First-principles data

FeAcSbO6 (space group P-31c) | r²SCAN+U | formation energy: -2.2 eV/atom
MnAgNa2Cl5 (space group Cmc21) | r²SCAN+U | formation energy: -1.6 eV/atom
Sc3GaS6 (space group Cmc21) | r2SCAN meta-GGA | formation energy: -1.8 eV/atom
Ru4Sr3Ge4 (space group I-43m) | r2SCAN meta-GGA | formation energy: -0.5 eV/atom
KCuTiTeSeS (space group P21/m) | r2SCAN meta-GGA | formation energy: -1.1 eV/atom
Ru5MnHf4 (space group P4/mmm) | r2SCAN meta-GGA | formation energy: -0.7 eV/atom
Au4RhY5 (space group P4/mmm) | r2SCAN meta-GGA | formation energy: -0.9 eV/atom
C16H7CuN9 (space group P-1) | r²SCAN+rVV10 | formation energy: 0.2 eV/atom
AlOsRuTa (space group F-43m) | r2SCAN meta-GGA | formation energy: -0.7 eV/atom
Co3Zn2Ge2 (space group R-3m) | r2SCAN meta-GGA | formation energy: 0.0 eV/atom
Pt5RhV2 (space group Amm2) | r2SCAN meta-GGA | formation energy: -0.5 eV/atom
Sc5Ge4 (space group C2/m) | r2SCAN meta-GGA | formation energy: -0.8 eV/atom